DFT results

Crystal	Space group	Case	Theory	Remark	Result
short-circuited NiSi2(111)/wz-ZnO(0001)/NiSi2(111) heterostructure with each electrode terminated by its Si plane	-	8 cation planes thick, fluorite-type NiSi2 strained to fit the film, abrupt single-domain model	LDA on r2SCAN+rVV10 geometries	the same calculation in HSE06 missed its lab check; carriers spilled into the film in r2SCAN+rVV10, so barriers and fields reflect a pinned band edge, not the interface	electron Schottky barrier height with polarization pointing away from the interface -0.73 eV; electron injection barrier at the electrode to which the polarization points -0.24 eV; Φ_p (P pointing away from the interface) 1.48 eV; E_F − E_V at the interface that the polarisation points towards 0.99 eV
β-ZrF4(100) with one added ZrF4 unit	-	reaction Zr* + F* + Al(CH3)3(g) → Zr(CH3)* + AlF(CH3)2(g) at the added Zr atom (originally bonded to 6 F), 1.54 nm² cell	r2SCAN+rVV10	not checked against measurements	energy change on ligand uptake 0.24 eV
Ta	Im-3m, no. 229	Ru substituting for Ta at the unstable stacking fault for 1/2[1-11] slip on (110)	r2SCAN	not checked against measurements	segregation energy at the site closest to the fault plane (negative = bound) 0.262 eV; minimum segregation energy among sites near the fault, negative if attractive 0.017 eV; Δγ per 1% of sites (dilute random solution estimate) 17.1 mJ/m²
the 180° domain wall on (31-40) in wurtzite InN	-	an IDB* with a kink every 3½ cells, whose step moves those kinks, at -2% biaxial strain across the polar axis	r2SCAN+rVV10	this method missed its lab check; one structure has almost no gap	domain-wall expansion (wall-normal) 7 pm
zinc-blende AlP	F-43m	O on P's site, charge -1, O relaxed off the site	HSE06	-	on-site IFC of O (softest axis) 4.4 eV/Å²; on-site force constant of O along the intermediate principal axis 8.8 eV/Å²; on-site force constant of O along the stiffest direction 18.5 eV/Å²
surface reaction Ru(C2H5)_ads → Ru(CH3CH)_ads + H_ads on single-crystal Ru(10-15)	-	-	harmonic transition-state theory on optB88-vdW//rev-vdW-DF2	the same calculation in rev-vdW-DF2 missed its lab check on barriers	log10 of the forward rate constant in s⁻¹ at 200 °C 9.4; log10 of the forward rate constant in s⁻¹ at 300 °C 10.1; log10 of the forward rate constant in s⁻¹ at 400 °C 10.5; log10 of the reverse rate coefficient in s⁻¹ per surface site at 300 °C, for unit coverages of the reacting species 6.9
atomic Cl adsorbed on Ni/Si-terminated NiSi(111)	-	-	rev-vdW-DF2	this method missed its lab check on binding energies	ΔG_ads (harmonic approximation, 200 °C, 10 Pa) -2.85 eV; ΔG_ads (harmonic approximation, 300 °C, 10 Pa) -2.65 eV; ΔG_ads (harmonic approximation, 400 °C, 10 Pa) -2.45 eV
ZnGaInO4	P2/m, no. 10	vacancy–H complex (V_Ga–H_i), Ga and Zn ordered in rows, charge -2, Cs symmetry, local vibrational mode: the 3rd highest of 3, a bend or wag of H across its bond to O	RPBE at r2SCAN's lattice	-	wave number within the harmonic approximation 816 cm-1
activated complex in the gas-phase reaction between MoCl5 and Si(NH2)(OSiH3)3 yielding Mo(NH2)Cl4 and SiCl(OSiH3)3	-	doublet path; second reactant: a molecular model of an amino group on oxide; surface modeled: silicon oxynitride	ωB97X-D3(BJ)	-	bond-forming Si···Cl distance 2.12 angstrom; Mayer bond order of the forming Si-Cl bond 0.85
SiHCl* → SiH* + Cl* on the Si-terminated TaSi2(10-12) surface	-	-	RPBE//rev-vdW-DF2	-	barrier height from the adsorbed reactant to the transition state 0.74 eV
a-SiO2/a-InGaZnO4 stack	-	Sn on Ga's site with added H (charge +2; 3.1 Å into the amorphous InGaZnO4 from the interface; nearest its centre are O at 1.0 Å, H at 1.4 Å and Sn at 1.4 Å) in a stack	PBEsol on HSE06 geometries	atoms' shifts narrowly missed their lab check; one small model of the interface	defect-induced initial-state O 1s CLS of a single atom at 3.7 Å from the centre of the defect 0.40 eV; defect-induced initial-state In 3d CLS of a single atom at 4.1 Å from the centre of the defect 0.57 eV; defect-induced initial-state O 1s CLS of a single atom at 4.1 Å from the centre of the defect 0.51 eV; defect-induced initial-state O 1s CLS of a single atom at 4.3 Å from the centre of the defect 0.58 eV
an isolated pair of neutral Ba and Lu atoms	-	lowest electronic state found, relative to the separate atoms	scalar-relativistic Hartree-Fock	not checked against measurements	interaction energy at a separation of 2.6 Å 1.276 eV; interaction energy at a separation of 2.8 Å 0.363 eV